Simulation summary

Formula	Space group	System	experiment	Functional	Remark	Net magnetic moment [μB per atom]
Cu2CdSnO4	P-3m1	strained +3.6% in shear between [1-100] and [11-20]	-	DFT (PBEsol)	doubtful	0.08
Fe2Co2N	P4/mmm	P = 2.5 GPa	-	vdW-DF-C09	-	1.54
Mn3Sn	P6_3/mmc	biaxial ε_∥ = +0.5%, (0001) plane	-	DFT (PBE)	-	1.31
Mn4Ir7P6	I4/mmm	-	-	DFT (PBE)	-	0.00
BaFeF4	Cmc2_1	-	-	RPBE	-	0.67
YFeS3	Pm-3m	-	-	DFT (PBEsol)	-	0.52
TiFeO3	R3c	biaxial ε_∥ = +2.25%, (0001) plane	-	DFT (PBEsol)	-	0.80
FeCo	P-6m2	same cell size and shape as FePd	unstrained FeCo (Pm-3m): saturation moment per atom = 2.4 μB (nearly complete atomic order)	revTPSS	-	2.34
HfCrN2	P-3m1	same cell size and shape as HfMoN2	-	DFT-LDA	-	0.35
HoFe2Sn2	I4/mmm	same cell size and shape as HoRu2Sn2	-	r2SCAN meta-GGA	-	1.84
NiAs-type chromium monoantimonide	-	Pnma starting geometry	-	r2SCAN meta-GGA	-	1.54
Pb2ZrRuO6	P4/mmm	-	-	DFT (PBEsol)	doubtful: a missing or small moment may come from starting with too little spin, or none	0.14
chromium(III) nitride (CrN)	I4/mmm	biaxial ε_∥ = +1.2%, (001) plane	-	r2SCAN meta-GGA	-	0.00
Mn3PtPdNi	Pmm2	-	-	revPBE	not the ground state	2.23
W2MnSi	Fm-3m	-	-	DFT (PBEsol)	not the ground state; doubtful	0.41
samarium metal (Sm)	P6_3/mmc	-	-	r2SCAN meta-GGA	-	6.74